Calculated properties

PBE+U gives Na6Cr2O7 [Pc] a cell length a of 6.077 Å, a b-axis length of 8.231 Å, a length of lattice vector c of 10.59 Å and an angle β between the conventional lattice vectors a and c of 123.3 deg.

PET-MAD-S 1.6+D3(BJ) (machine-learned potential) gives GeSiO4 [Cmmm] (-0.75% uniaxial strain along [100]) a V/N of 8.4 Å3/atom.

GGA-PBEsol gives WTiO4 [Cmmm] a maximum distance from W to its first-shell neighbors of 2.013 Å.

RPBE predicts that zinc-blende ZnSe [F-43m] (-1% uniaxial strain along [111]) has an energy difference ΔE with respect to the unstrained lattice of 0.646 meV per atom and a longitudinal stress in uniaxial tension (+) or compression (−) of -0.860 GPa.

vdW-DF-cx predicts that InBiNF [P3m1] has an electronic DOS in a window of about ±0.2 eV centered on the Fermi energy of 0.178 states/eV per atom and a Fermi velocity averaged over the Fermi surface of 10.37 10⁵ m/s.

WC predicts that ScGaNb2O8 [C222] has a computed lowest direct band-gap energy E_dir of 1.972 eV.

r²SCAN gives Li6O2ClBr [P4/mmm] (remark: without LO-TO splitting) a top zone-centre optical mode of 571 cm⁻¹.

GGA-PBEsol gives HfNbS4 [P-4m2] a V/N of 18.7 Å3/atom.

GGA-PBEsol gives GaAl6N7 [R3m] (+1% biaxial strain in the (0001) plane) a lattice strain perpendicular to the (0001) planes of -0.378 %.

MEAM (force field) predicts that Fe2Co3Ni3 [P-4m2] (remark: without LO-TO splitting) has a top zone-centre optical mode of 301 cm⁻¹.

r²SCAN gives Hg3Sb [Pmm2] (on the lattice of Ag3Sb) an electronic DOS in a window of about ±0.2 eV centered on the Fermi energy of 0.400 states/eV per atom and a Fermi velocity averaged over the Fermi surface of 9.962 10⁵ m/s.

rigid-ion Morse (force field) predicts that Ba2SrTi3O9 [Amm2] (remark: doubtful) has an arithmetic mean of the Voigt and Reuss shear moduli of 89.34 GPa, an isotropic Young's modulus in the Voigt–Reuss–Hill (VRH) scheme of 226.9 GPa, an isotropic Poisson ratio (VRH) of 0.270, a longitudinal wave velocity of the polycrystalline aggregate of 7.040 km/s, a speed of sound (shear waves, polycrystal) of 3.952 km/s and a Debye characteristic temperature from elastic data of 563.0 K.